Relaxed structures from a DFT study of a free-standing (-111) film of 6 cation layers cut from monoclinic (P21/c) HfO2; with 2 H2O taken up on each face, doped with 2 Y for Hf and 1 O vacancy per 44 Å² cell

They can include metastable forms, forms that only their symmetry keeps from distorting, and reference structures, such as a clean host or a free molecule. Many lattices were held, and may come from another functional. Learned potentials proposed many of the starting structures, and made any amorphous part.

A film (8 H, 22 Hf, 51 O and 2 Y atoms), relaxed in r2SCAN+rVV10:
83
Lattice="6.6928 0 0 3.2212 6.5086 0 0 0 35" pbc="T T F"
H 1.563 0.743 7.011
H 5.024 0.149 7.165
H 3.808 1.141 7.214
O 4.819 1.09 7.261
O 2.222 1.182 7.557
H 1.726 3.381 7.789
O 8.471 4.246 8.23
O 5.539 3.543 8.781
O 0.182 0.008 8.947
Hf 3.63 4.425 9.333
Hf 5.376 1.513 9.422
O 3.429 2.392 9.478
Hf 2.081 0.836 9.609
O 7.233 6.41 9.577
Hf 7.035 4.423 9.909
O 7.326 2.254 10.198
O 5.128 5.357 10.49
O 2.308 4.547 10.815
O 5.174 1.779 11.45
O 2.359 1.087 11.837
O 6.845 4.176 12.034
Hf 7.091 1.978 12.342
O 3.426 6.466 12.545
Hf 5.355 5.595 12.638
Hf 8.815 4.91 12.817
O 4.066 4.013 12.889
Hf 3.873 1.993 13.032
O 7.32 6.316 13.371
O 1.892 2.911 13.571
O 5.802 2.122 13.93
O 5.157 5.98 14.633
O 9.065 5.187 14.992
O 3.634 1.77 15.181
Hf 7.088 6.096 15.516
O 6.894 4.068 15.63
Hf 2.139 3.178 15.757
Hf 5.603 2.509 15.925
O 0.844 1.623 16.063
Hf 3.866 6.107 16.208
O 4.11 3.918 16.5
O 5.366 0.51 16.72
O 5.803 6.216 17.103
O 1.937 3.593 17.745
O 5.845 2.79 18.123
O 3.632 5.883 18.343
Hf 3.877 3.699 18.636
O 3.676 1.675 18.788
Hf 5.611 0.787 18.91
Hf 2.382 0.12 19.097
O 7.538 5.738 19.218
Hf 7.343 3.708 19.331
O 0.883 1.525 19.651
O 5.369 4.617 19.861
O 2.582 3.83 20.208
O 5.419 1.158 20.912
O 2.615 0.403 21.297
O 7.111 3.475 21.475
Hf 7.324 1.3 21.815
Hf 5.615 4.885 22.041
O 3.693 5.78 21.969
Hf 2.387 4.227 22.199
O 4.299 3.32 22.304
Hf 4.158 1.303 22.515
O 7.563 5.633 22.751
O 2.137 2.222 23.04
O 6.076 1.45 23.419
O 5.496 5.014 24.092
O 2.525 4.516 24.331
O 3.824 0.985 24.623
Hf 7.354 5.371 24.882
Hf 2.327 2.446 25.123
Y 5.773 1.886 25.608
O 7.272 3.477 25.573
Y 4.104 5.305 25.728
O 1.169 0.987 25.831
O 3.853 3.124 26.275
O 8.73 6.18 26.421
O 6.155 5.547 26.758
H 5.991 6.467 27.007
H 8.214 6.034 27.223
H 4.915 2.952 27.821
H 6.356 3.452 27.862
O 5.83 2.647 27.989

A film (8 H, 22 Hf, 51 O and 2 Y atoms), relaxed in r2SCAN+rVV10:
83
Lattice="6.6928 0 0 3.2212 6.5086 0 0 0 34.9" pbc="T T F"
H 1.536 0.855 6.984
H 4.985 0.212 7.113
H 3.787 1.222 7.18
O 4.796 1.155 7.218
O 2.196 1.286 7.534
H 1.729 3.386 7.769
O 8.464 4.26 8.198
O 5.524 3.57 8.748
O 0.174 0.047 8.903
Hf 3.616 4.461 9.299
Hf 5.364 1.544 9.388
O 3.421 2.432 9.487
O 7.209 6.442 9.501
Hf 2.069 0.873 9.578
Hf 7.021 4.46 9.868
O 7.313 2.287 10.176
O 5.114 5.393 10.452
O 8.976 4.628 10.769
O 5.17 1.748 11.421
O 2.346 1.097 11.81
O 6.834 4.202 11.993
Hf 7.076 1.999 12.313
Hf 5.345 5.61 12.611
O 3.423 6.496 12.586
O 4.038 4.024 12.78
Hf 8.806 4.928 12.779
Hf 3.867 2.013 12.995
O 7.312 6.327 13.36
O 1.88 2.932 13.532
O 5.777 2.228 13.885
O 5.168 5.856 14.622
O 9.051 5.156 14.969
O 3.635 1.759 15.134
Hf 7.081 6.079 15.498
Hf 2.134 3.147 15.714
O 6.906 4.068 15.778
O 0.806 1.581 15.871
Hf 5.599 2.476 15.912
Hf 3.855 6.093 16.182
O 4.104 3.891 16.503
O 5.357 0.483 16.72
O 5.774 6.389 17.049
O 1.985 3.252 17.733
O 5.823 2.657 18.121
O 3.64 5.827 18.296
Hf 3.866 3.6 18.628
Hf 5.628 0.652 18.992
O 7.481 5.634 18.992
Hf 2.368 0.079 19.065
O 3.769 1.612 19.172
Hf 7.365 3.613 19.27
O 0.83 1.469 19.709
O 5.367 4.577 19.796
O 2.542 3.934 20.093
O 5.679 0.301 21.114
O 2.448 0.209 21.222
O 7.068 3.378 21.393
Hf 0.706 1.27 21.928
Hf 5.595 4.739 21.904
O 4.26 3.36 22.091
Y 2.309 4.399 22.209
Y 4.075 1.227 22.544
O 2.117 2.214 23.109
O 4.143 5.86 23.073
O 7.008 5.411 23.256
O 6.07 1.646 23.444
O 2.383 4.488 24.456
O 3.911 1.028 24.906
Hf 4.003 5.549 25.119
Hf 2.479 2.551 25.225
O 4.517 3.535 25.241
Hf 7.437 5.445 25.268
O 1.13 1.034 25.396
Hf 5.886 1.915 25.444
O 7.248 3.455 25.764
O 9.036 6.32 26.125
O 5.707 5.616 26.485
H 2.443 0.022 26.815
O 2.871 2.387 27.265
H 4.356 2.346 27.65
O 5.38 2.34 27.613
H 5.622 3.275 27.676
H 2.167 2.405 27.916

A film (8 H, 22 Hf, 51 O and 2 Y atoms), relaxed in r2SCAN+rVV10:
83
Lattice="6.6928 0 0 3.2212 6.5086 0 0 0 34.9" pbc="T T F"
H 1.559 0.847 6.977
H 5.009 0.204 7.103
O 4.821 1.148 7.207
H 3.811 1.214 7.17
O 2.22 1.278 7.526
H 1.752 3.377 7.762
O 8.487 4.251 8.191
O 5.548 3.562 8.74
O 0.198 0.039 8.894
Hf 3.64 4.453 9.292
Hf 5.387 1.536 9.379
O 3.444 2.424 9.48
O 7.233 6.434 9.493
Hf 2.092 0.864 9.57
Hf 7.044 4.451 9.861
O 7.337 2.279 10.168
O 5.138 5.385 10.445
O 2.307 4.62 10.762
O 5.194 1.74 11.413
O 2.369 1.09 11.803
O 6.857 4.194 11.985
Hf 7.099 1.991 12.306
Hf 5.367 5.602 12.604
O 3.446 6.489 12.578
O 4.061 4.016 12.773
Hf 8.829 4.921 12.772
Hf 3.89 2.006 12.987
O 7.335 6.319 13.353
O 1.903 2.925 13.525
O 5.8 2.219 13.877
O 5.19 5.85 14.615
O 9.074 5.149 14.963
O 3.658 1.752 15.127
Hf 7.103 6.072 15.491
Hf 2.156 3.14 15.707
O 6.928 4.061 15.769
O 0.828 1.574 15.866
Hf 5.621 2.468 15.905
Hf 3.878 6.085 16.175
O 4.126 3.883 16.496
O 5.38 0.475 16.714
O 5.797 6.381 17.043
O 2.008 3.247 17.727
O 5.846 2.651 18.115
O 3.663 5.818 18.29
Hf 3.89 3.592 18.621
Hf 5.652 0.644 18.986
O 7.504 5.626 18.991
Hf 2.39 0.071 19.06
O 3.793 1.604 19.164
Hf 7.389 3.603 19.267
O 0.852 1.461 19.703
O 5.389 4.569 19.793
O 2.569 3.919 20.089
O 5.705 0.292 21.11
O 2.47 0.206 21.214
O 7.09 3.369 21.391
Hf 0.729 1.262 21.93
Hf 5.623 4.738 21.898
O 4.289 3.359 22.108
Y 2.334 4.398 22.202
Y 4.097 1.22 22.539
O 2.138 2.208 23.106
O 4.189 5.861 23.083
O 7.049 5.412 23.234
O 6.09 1.616 23.451
O 2.423 4.486 24.44
O 3.928 1.029 24.903
Hf 4.032 5.548 25.131
Hf 2.497 2.554 25.217
O 4.536 3.527 25.293
Hf 7.467 5.443 25.25
O 1.144 1.04 25.428
Hf 5.899 1.936 25.447
O 7.261 3.461 25.718
O 9.064 6.286 26.144
O 5.751 5.641 26.457
H 2.466 0.057 26.75
O 2.847 2.486 27.271
O 5.279 1.99 27.606
H 4.28 2.255 27.634
H 5.327 1.08 27.923
H 2.129 2.546 27.904

A film (8 H, 22 Hf, 51 O and 2 Y atoms), relaxed in r2SCAN+rVV10:
83
Lattice="6.6928 0 0 3.2212 6.5086 0 0 0 35" pbc="T T F"
H 1.514 0.86 7.012
H 4.963 0.218 7.142
H 3.765 1.227 7.208
O 4.774 1.161 7.247
O 2.174 1.291 7.562
H 1.705 3.393 7.798
O 8.44 4.267 8.227
O 5.501 3.577 8.778
O 0.151 0.053 8.932
Hf 3.592 4.468 9.329
Hf 5.341 1.55 9.417
O 3.397 2.439 9.515
O 7.186 6.449 9.531
Hf 2.046 0.879 9.607
Hf 6.997 4.466 9.898
O 7.29 2.294 10.204
O 5.091 5.4 10.481
O 8.953 4.633 10.799
O 5.147 1.756 11.449
O 2.322 1.105 11.84
O 6.81 4.209 12.023
Hf 7.052 2.006 12.342
Hf 5.32 5.617 12.64
O 3.398 6.504 12.614
O 4.014 4.032 12.812
Hf 8.781 4.936 12.809
Hf 3.844 2.021 13.025
O 7.288 6.334 13.39
O 1.856 2.939 13.562
O 5.753 2.234 13.914
O 5.144 5.866 14.651
O 9.027 5.165 14.999
O 3.612 1.767 15.164
Hf 7.057 6.088 15.527
Hf 2.11 3.155 15.744
O 6.883 4.077 15.807
O 7.475 1.59 15.903
Hf 5.576 2.484 15.941
Hf 3.832 6.101 16.211
O 4.081 3.9 16.53
O 5.334 0.491 16.751
O 5.752 6.398 17.079
O 1.964 3.26 17.764
O 5.799 2.668 18.15
O 3.618 5.832 18.325
Hf 3.845 3.608 18.656
Hf 5.609 0.66 19.022
O 7.458 5.642 19.032
Hf 2.343 0.089 19.095
O 3.751 1.62 19.211
Hf 7.344 3.618 19.304
O 0.805 1.479 19.735
O 5.341 4.585 19.828
O 2.527 3.93 20.129
O 5.665 0.306 21.143
O 2.41 0.226 21.244
O 7.041 3.384 21.423
Hf 5.581 4.764 21.929
Hf 0.679 1.283 21.974
O 4.25 3.389 22.177
Y 2.29 4.422 22.239
Y 4.043 1.245 22.545
O 2.089 2.236 23.127
O 4.159 5.87 23.14
O 7.029 5.451 23.23
O 6.025 1.653 23.48
O 2.388 4.507 24.48
O 3.871 1.058 24.895
Hf 7.407 5.479 25.25
Hf 3.97 5.564 25.204
Hf 2.411 2.559 25.252
O 1.06 1.037 25.376
Hf 5.811 1.943 25.474
O 4.377 3.502 25.581
O 7.133 3.499 25.575
O 8.981 6.317 26.195
O 5.716 5.693 26.483
H 2.464 0.102 26.817
O 2.372 2.222 27.314
O 6.402 1.979 27.697
H 7.389 2.167 27.688
H 3.014 2.649 27.888
H 6.328 1.061 27.988

A film (8 H, 22 Hf, 51 O and 2 Y atoms), relaxed in r2SCAN+rVV10:
83
Lattice="6.6928 0 0 3.2212 6.5086 0 0 0 35" pbc="T T F"
H 1.576 0.761 7.024
H 5.039 0.17 7.18
H 3.821 1.159 7.229
O 4.831 1.11 7.276
O 2.235 1.199 7.57
H 1.736 3.401 7.793
O 8.482 4.266 8.235
O 5.546 3.566 8.788
O 0.193 0.026 8.958
Hf 3.642 4.446 9.336
Hf 5.385 1.533 9.439
O 3.44 2.413 9.491
Hf 2.09 0.859 9.623
O 7.243 6.43 9.592
Hf 7.041 4.441 9.916
O 7.334 2.273 10.203
O 5.137 5.378 10.508
O 2.313 4.565 10.811
O 5.188 1.805 11.468
O 2.359 1.117 11.851
O 6.847 4.178 12.04
Hf 7.102 1.995 12.362
Hf 5.362 5.618 12.648
O 3.436 6.478 12.562
Hf 8.815 4.915 12.802
O 4.081 4.027 12.876
Hf 3.889 2.014 13.052
O 7.319 6.336 13.317
O 1.896 2.926 13.592
O 5.839 2.108 13.978
O 5.114 5.964 14.691
O 9.088 5.153 14.955
O 3.673 1.884 15.198
Y 7.135 6.136 15.542
O 6.928 4.011 15.729
Hf 2.152 3.18 15.808
Hf 5.629 2.546 15.976
Hf 3.752 6.091 16.121
O 0.995 1.571 16.163
O 4.127 3.973 16.569
O 5.477 0.592 16.715
O 1.989 3.639 17.828
O 5.83 2.904 18.197
O 4.071 5.996 18.192
O 7.183 5.739 18.633
Hf 3.896 3.787 18.711
Y 5.623 0.746 18.977
O 3.588 1.796 18.997
Hf 2.362 0.242 19.408
Hf 7.302 3.805 19.373
O 0.893 1.649 19.878
O 5.346 4.686 20.065
O 2.503 4.353 20.219
O 5.373 1.071 21.149
O 2.618 0.388 21.444
O 7.132 3.568 21.567
Hf 7.255 1.371 21.989
Hf 5.593 4.897 22.206
O 4.233 3.364 22.283
Hf 2.358 4.288 22.312
O 3.691 5.868 22.269
Hf 4.099 1.36 22.682
O 7.556 5.659 23.003
O 2.132 2.266 23.141
O 5.975 1.73 23.568
O 5.428 5.145 24.223
O 2.58 4.45 24.504
O 3.857 1.049 24.808
Hf 7.37 5.381 25.118
O 1.041 0.9 25.425
Hf 2.397 2.466 25.384
O 7.195 3.407 25.544
Hf 5.798 1.802 25.611
Hf 4.077 5.381 25.668
O 4.282 3.288 26.094
O 8.869 6.279 26.23
O 5.91 5.613 26.772
H 5.937 6.499 27.183
O 2.282 1.97 27.421
O 6.386 2.142 27.782
H 7.396 2.06 27.8
H 6.217 3.087 27.908
H 2.942 2.395 27.976

A film (8 H, 22 Hf, 51 O and 2 Y atoms), relaxed in r2SCAN+rVV10:
83
Lattice="6.6928 0 0 3.2212 6.5086 0 0 0 34.8" pbc="T T F"
H 1.611 0.723 6.977
H 5.076 0.147 7.14
H 3.851 1.131 7.182
O 4.863 1.087 7.23
O 2.269 1.164 7.521
H 1.759 3.404 7.745
O 8.509 4.264 8.193
O 5.578 3.557 8.743
O 0.22 0.018 8.915
Hf 3.67 4.436 9.293
Hf 5.414 1.525 9.389
O 3.467 2.402 9.43
Hf 2.119 0.849 9.575
O 7.276 6.422 9.558
Hf 7.074 4.433 9.873
O 7.363 2.265 10.161
O 5.166 5.368 10.456
O 2.35 4.546 10.776
O 5.21 1.807 11.416
O 2.393 1.109 11.803
O 6.883 4.186 11.997
Hf 7.123 1.993 12.314
O 3.464 6.478 12.498
Hf 5.395 5.612 12.594
Hf 8.852 4.924 12.774
O 4.109 4.032 12.866
Hf 3.91 2.009 13.003
O 7.357 6.332 13.315
O 1.927 2.927 13.544
O 5.84 2.116 13.906
O 5.203 6.035 14.596
O 9.096 5.207 14.933
O 3.656 1.788 15.144
O 6.915 4.08 15.545
Hf 7.136 6.111 15.466
Hf 2.163 3.203 15.718
Hf 5.617 2.536 15.907
O 0.902 1.646 16.085
Hf 3.899 6.119 16.129
O 4.102 3.947 16.431
O 5.407 0.519 16.605
O 5.968 6.212 17.152
O 1.83 3.697 17.731
O 5.842 2.799 18.09
O 3.732 6.005 18.216
Y 3.864 3.809 18.711
Y 5.56 0.716 18.913
O 3.579 1.651 18.934
Hf 2.216 0.28 19.052
Hf 7.283 3.599 19.294
O 0.847 1.633 19.782
O 5.736 4.905 19.78
O 8.87 4.701 20.11
O 5.394 1.086 21.051
O 2.538 0.452 21.32
O 7.061 3.507 21.506
O 4.156 3.417 21.79
Hf 7.25 1.38 21.928
Hf 5.578 4.973 22.021
Hf 2.291 4.344 22.153
O 3.667 5.88 22.195
Hf 4.053 1.419 22.489
O 7.505 5.718 22.835
O 2.146 2.35 23.017
O 5.897 1.833 23.431
O 5.4 5.09 24.044
O 2.53 4.49 24.343
O 3.81 1.075 24.644
Hf 7.326 5.416 24.957
O 0.993 0.925 25.19
Hf 2.355 2.5 25.227
O 7.167 3.442 25.434
Hf 5.743 1.84 25.462
Hf 4.037 5.417 25.48
O 4.225 3.32 25.945
O 8.835 6.317 26.068
O 5.857 5.666 26.582
H 2.65 0.051 26.987
O 2.242 1.917 27.251
H 7.358 2.034 27.645
O 6.35 2.141 27.639
H 2.897 2.328 27.823
H 6.21 3.089 27.771
